- surface reaction between N(CH₃)₂* and N₂H₄* giving HN(CH₃)₂* and NH₂NH* on molybdenum (111): optB88-vdW//rev-vdW-DF2 (remark: the same calculation in rev-vdW-DF2 missed its lab check) activation barrier from the separately adsorbed reactants 0.32 eV
- the gas-phase ion-pair formation e⁻ + Ta(NEt)H3 → TaH3⁻ + NEt⁺ (rearranged) + e⁻: B2GP-PLYP-D3(BJ)//ωB97X-D3(BJ) (remark: not checked against measurements) thermochemical threshold energy at 0 K 13.02 eV
- amorphous In2O3, O atom (bonded to 3 In; 3.64 Å from the defect) at an O vacancy holding two H (charge 0; as two H on metals; the missing O was bonded to 4 In; nearest metals In at 2.0 Å, In at 2.1 Å, In at 2.9 Å, In at 3.2 Å and In at 3.6 Å): r2SCAN meta-GGA (remark: not checked against measurements; a learned potential made the glass; the structure isn't a minimum in HSE06; with the core hole its sign may differ) initial-state O 1s binding-energy shift (relative to its element's mean in the defect-free film) -0.36 eV, initial-state O 1s binding-energy shift (relative to the same atom without the defect) -0.32 eV
- gas-phase electron-impact dissociative ionization e + TeBr₄ → TeBr₃⁺ + Br + 2e: CCSD(T)//ωB97X-D3(BJ) (remark: not checked against measurements) thermochemical threshold energy at 0 K 9.31 eV
- cubic carbon (Fd3̄m), substitutional Mo dopant, net charge: +1, unpaired electrons: 1, free-carrier scattering omitted: HSE06 (partly with r²SCAN force constants) + T-matrix and Boltzmann transport (remark: the same calculation in r2SCAN missed its lab check on dopants that give free carriers; leaves out scattering by the defect's spin or reorientation; rough, as its electronic state depends on the k-points) threshold defect concentration (lowering the lattice thermal conductivity at 300 K by 10%) 5e+17 cm⁻³, threshold defect concentration (lowering the lattice thermal conductivity at 300 K by 50%) 9.7e+18 cm⁻³
- surface reaction CCHCHCC_ads → CHCHC_ads + C2_ads on RuAl(100), Al termination: optB88-vdW//rev-vdW-DF2 (remark: not checked against measurements) reaction energy (each species adsorbed separately) 0.49 eV
- a-Si₃N₄ with an areal density of 4.3 per nm² for NH₂ and 4.3 per nm² for NH, reaction [C5H7O2]* + Hf(NO3)4 → NO3* + [C5H7O2]Hf(NO3)3 at a full inhibitor layer of acetylacetone (enol) (bound by Hacac + NH2* → C5H7O2* + NH3; 3.4 per nm²), less one molecule per cell,, surface cell area 1.16 nm², p = 10 Pa: transition-state theory on ωB97M-V//r²SCAN+rVV10 (remark: not checked against measurements; from a constrained structure, not a true saddle; its edge-sharing tetrahedra may be unusually reactive; one patch of a glass that a learned potential made; the slab has a lower form; with estimated vibrations) log10 of the rate constant of the reaction from the adsorbed state in s⁻¹ (250 °C) -12.6
- YNiGe3 (Cmmm), r2SCAN structure, axes a < c < b: PBEsol + Boltzmann transport with a constant mean free path (remark: the same calculation in r2SCAN missed its lab check; a component's sign depends on the scattering that is assumed; so anisotropic that a polycrystal's value can lie far from the mean) ordinary weak-field Hall coefficient at 295 K (negative if electron-like) (field along a) -0.230 ×10⁻¹⁰ m³/C, ordinary weak-field Hall coefficient at 295 K (negative if electron-like) (field along b) 4.47 ×10⁻¹⁰ m³/C, ordinary weak-field Hall coefficient at 295 K (negative if electron-like) (field along c) -3.43 ×10⁻¹⁰ m³/C, ordinary weak-field Hall coefficient at 295 K (negative if electron-like) (averaged over directions) 0.270 ×10⁻¹⁰ m³/C
- amorphous In-Ga-Zn-O (In:Ga:Zn = 1:3:6), Zn atom (bonded to 4 O; 2.55 Å from the defect) at interstitial H (charge -1; as H on metal; nearest metals Ga at 1.6 Å, Zn at 1.9 Å, Zn at 2.6 Å, Ga at 2.7 Å and Ga at 3.1 Å): r2SCAN meta-GGA (remark: not checked against measurements; a learned potential made the glass; usually not the lowest form at this charge; without the cell's charged background, about 0.2 eV higher per unit of positive charge; with the core hole its sign may differ) initial-state Zn 1s binding-energy shift (relative to its element's mean in the defect-free film) -0.13 eV, initial-state Zn 1s binding-energy shift (relative to the same atom without the defect) 0.09 eV
- gaseous AsO2(OH), name: hydroxodioxoarsenic: PBE0-D3(BJ)//ωB97X-D3(BJ) (remark: not checked against measurements) vertical ionization energy 11.89 eV, adiabatic ionization energy 11.41 eV, vertical electron affinity 0.89 eV, adiabatic electron affinity 2.42 eV, anion vertical detachment energy 3.49 eV
- H_i in a melt-quenched a-InGaZnO₄ model, dT/dt = -3 K/ps during the quench, q = 0, H–In = 2.02 Å, H–Ga = 2.13 Å, nearest O at 2.24 Å from H: r2SCAN meta-GGA (remark: a learned potential made the glass) Bader charge of H -0.11 e
- SiCl₂I₂(ads) on Si-terminated MoSi₂(112), tetragonal phase: detailed balance with unit sticking on rev-vdW-DF2 (remark: this method missed its lab check on binding energies; an adsorbate has partly split) log10 of the desorption rate constant in s⁻¹ (200 °C) 6.7, log10 of the desorption rate constant in s⁻¹ (300 °C) 8.3, log10 of the desorption rate constant in s⁻¹ (400 °C) 9.4
- vitreous HfAl₂O₅, reaction Al-O + H2O → Al-OH + H-O of one molecule with one Al-O bond, scission of one typical 1.75 Å bond, first shell of attacked Al: 4 O, of departing O: 1 Al + 2 Hf, O-centered angles involving this bond 96° and 126°: r²SCAN on r²SCAN+rVV10 geometries (remark: not checked against measurements; a learned potential made the glass; other bonds change too; the search is unsure in glasses with a metal; includes a lasting rearrangement of the glass) energy of the molecule beside the bond before it reacts (relative to the free gas and the empty glass) 0.80 eV
- Sb-doped 3C-SiC (F-43m) with 3.7% of the C sites substituted (1.8×10²¹ cm⁻³), periodic charge-neutral doping, pristine r2SCAN lattice constants, SOC not included: HSE06 on r²SCAN geometries (remark: not checked against measurements; the valence band edge is ill-defined) shift on doping of the lowest level into which the valence band edge splits -0.345 eV, spectral weight of the lowest level into which the valence band edge splits 60 %, shift on doping of the second-lowest level into which the valence band edge splits 0.770 eV, spectral weight of the second-lowest level into which the valence band edge splits 35 %
- C-type scandium oxide, O-site P: r²SCAN with HSE06 band edges (remark: such peaks were too low in GaN; this method missed its lab check on levels) emission peak if radiative (hole capture at charge -1) 2.38 eV
- near-interface oxygen vacancy in a-Al₂O₃/a-SiO₂, interface 1, depth 4.7 Å into a-SiO₂, 2 silicon neighbors: HISS (remark: one site in one model; the same calculation in HSE06 missed its lab check) transition level above valence band of amorphous Al2O3 (+2/0) 2.83 eV
- CoSi (P213), free-standing 0.62 nm thick (110) film, 12 atomic layers, both faces Si-terminated and cut 0.58 Å above the next Co/Si layer: r2SCAN meta-GGA (remark: magnetic here, unlike the bulk, perhaps spuriously) relaxed interlayer spacing (layers 1 and 2 from the top) 0.568 Å, relaxed interlayer spacing (layers 2 and 3 from the top) 0.590 Å, relaxed interlayer spacing (layers 3 and 4 from the top) 0.209 Å
- gas-phase dissociation Si(CH2SiMe3)(OMe)3 → Si(OMe)3 + CH2SiMe3: ωB97M-V//ωB97X-D3(BJ) (remark: not checked against measurements) bond dissociation energy at 0 K 4.31 eV
- monolayer ZrS2 on a polar monolayer of α-In2Se3-type Ga2Se3, 1×1 on 1×1 cells, the polar layer strained to fit, the polar layer's dipole towards ZrS2, which lies on its fourfold side: rev-vdW-DF2 with spin-orbit coupling (remark: not checked against measurements; rough, as the gap is nearly or fully closed) valence band maximum relative to the vacuum above (at 0.24 of the way from Γ to M) -5.482 eV, share of the valence band maximum on layer 1 from the bottom 100 %, share of the valence band maximum on layer 2 from the bottom 0.00 %, conduction band minimum relative to the vacuum above (at M) -5.535 eV, share of the conduction band minimum on layer 1 from the bottom 2 %, share of the conduction band minimum on layer 2 from the bottom 98 %
- Ir(111) with one fcc-bound O atom per four top-layer Ir atoms (2×2 periodicity), adsorbed product of the step RuCp2 → C10H9Ru* + H* (RuCp2 dissociates at a C-H bond of a ring), coverage 0.98 × 10¹⁴ cm⁻²: r²SCAN on r²SCAN+rVV10 geometries (remark: the product may have lower forms) work function with the adsorbate 4.11 eV
- otherwise clean (101̄0) surface of wurtzite ZnO at an adsorbed hydrogen coverage of 8.9 atoms nm⁻², 1.34 nm² supercell: HSE06//r²SCAN+rVV10 highest occupied level of the slab (relative to vacuum) -7.39 eV, lowest unoccupied level of the slab (relative to vacuum) -4.70 eV
- gaseous Ti(NMe2)3(OH): PBE0-D3(BJ) dipole moment 1.07 D, HOMO energy -5.94 eV, theoretical HOMO-LUMO gap 5.53 eV, zero-point energy 675.5 kJ/mol, standard entropy at 298 K 562 J/(mol K), harmonic wavenumber of the strongest infrared band 2970 cm-1
- monoclinic ZrO2 (P21/c), interstitial Zr, charge +1, spin 1/2, about C1 symmetry, nucleus: Zr with 7 O at 2.13 to 2.44 Å and 2 Zr at 2.57 to 2.76 Å, part of the defect and with the most spin: r²SCAN on HSE06 geometries net spin on the atom (in its Voronoi cell) 0.347 electrons
- the gas-phase reaction MoO2(tBu-amd)2 → MoO(tBu-amd)2 + O, tBu-amd: N,N'-di-tert-butylacetamidinato: ωB97M(2)//PBE0-D3(BJ) (remark: not checked against measurements; the functionals disagree widely) bond dissociation enthalpy at 298 K 530.1 kJ/mol
- bare TiN(100) surface, surface N atom (bonded to 5 Ti, and to Hf of the adsorbate; level with the adsorbate-free surface's top heavy atom) beside intact adsorbed HfF4, coverage 0.86 × 10¹⁴ cm⁻²: r²SCAN ΔSCF on r²SCAN+rVV10 geometries (remark: its lab check passed, but had no case like this) core-level N 1s binding energy (from the Fermi level, calibrated to one measured line) 397.71 eV, core-level N 1s binding-energy shift (relative to the substrate's own line) 0.49 eV, initial-state part of the N 1s shift (relative to the substrate's own line) 0.28 eV, final-state (screening) part of the N 1s shift (relative to the substrate's own line) 0.21 eV
- reaction Rh(hfac)(CO)* → Rh(hfac)* + CO* on Rh(111), hfac: hexafluoroacetylacetonate: optB88-vdW//rev-vdW-DF2 (remark: the same calculation in rev-vdW-DF2 missed its lab check) activation barrier from the adsorbed reactant 0.51 eV
- hydroxylated monoclinic HfO2(-111), with 2.3 terminal OH and 2.3 bridging OH per nm², N atom (bonded to 2 C and Si, and to Hf of the surface) of intact adsorbed trimethyl(pyrrolidino)silane, coverage 0.76 per nm²: PBEsol ΔSCF on r²SCAN+rVV10 geometries (remark: its lab check passed, but had no case like this) core-level N 1s binding energy (from the vacuum level of the adsorbate-free surface, calibrated to one measured line) 404.04 eV
- O₂ adsorbed on the clean RuO₂(110) surface, molecular adsorbate, areal density 0.85 nm⁻²: r²SCAN+rVV10 (remark: this method missed its lab check; the slab's magnetism is unchecked; the slab's magnetism is probably much exaggerated) adsorption energy (negative if bound) -1.22 eV
- Nb2B3 (Cmcm), r2SCAN structure, axes c < a < b: PBEsol + Boltzmann transport with a constant mean free path (remark: the same calculation in r2SCAN missed its lab check) ordinary weak-field Hall coefficient at 295 K (negative if electron-like) (field along a) -0.444 ×10⁻¹⁰ m³/C, ordinary weak-field Hall coefficient at 295 K (negative if electron-like) (field along b) -0.148 ×10⁻¹⁰ m³/C, ordinary weak-field Hall coefficient at 295 K (negative if electron-like) (field along c) -0.826 ×10⁻¹⁰ m³/C, ordinary weak-field Hall coefficient at 295 K (negative if electron-like) (averaged over directions) -0.472 ×10⁻¹⁰ m³/C
- gaseous MoCl(OH)⁺, quartet, cation of: chloro(hydroxo)molybdenum: ωB97X-D3(BJ) Mo-Cl distance 2.174 Å, Mo-O distance 1.785 Å, Cl-Mo-O angle 140 degrees
- O vacancy with added Cl near the amorphous SiO₂/amorphous InGaZnO₄ interface (model 2), a-InGaZnO₄ side of interface 1, d = 3.2 Å: HSE06 hybrid DFT (remark: one site in one model; not checked against measurements) binding energy (positive if bound) relative to a free Cl atom (charge +1 before and after) 3.81 eV, binding energy (positive if bound) relative to a free Cl atom (Fermi level at the CBM of amorphous InGaZnO4) 3.18 eV
- amorphous In-Ga-Zn-O (In:Ga:Zn = 1:1:4), O atom (bonded to 1 Ga and 2 Zn at 1.83 to 1.98 Å), defect-free quenched configuration #2: r²SCAN with semicore states (remark: such values missed their lab check; a learned potential made the glass) quadrupole coupling C_Q of ¹⁷O -2.67 MHz